1. La2NiP (space group Cmcm), (111) surface, no spin: DFT (LDA) surface energy σ 0.86 J/m^2
2. Ac3AuSiSe7 (space group No. 173): r2SCAN+rVV10 E_f -1.71 eV atom⁻¹
3. BaAgInSe3 (space group Cmcm): r2SCAN+rVV10 density ρ 6.38 g/cm3, energy above the convex hull of competing phases 86 meV atom⁻¹, crystal binding energy relative to isolated atoms 3.78 eV atom⁻¹
4. TeS (space group P3121): r2SCAN+rVV10 density ρ 4.63 g/cm3, energy above the convex hull of competing phases 47 meV atom⁻¹, crystal binding energy relative to isolated atoms 2.74 eV atom⁻¹
5. Ru3BeO (space group P3m1), (0001) surface: DFT (r2SCAN) surface energy σ 1.76 J/m^2
6. Ba2YCu3O6 (space group No. 123): DFT (r2SCAN) E_f -2.04 eV atom⁻¹
7. Bi6Te2S (space group No. 164): r2SCAN+D4 modulus of rigidity 17 GPa, modulus of elasticity in tension 44 GPa
8. α-SrAl2O4: DD-r2SCANH with spin-orbit coupling difference between the lowest direct and fundamental band gaps (E_dir − Eg) in DD-r2SCANH 0.09 eV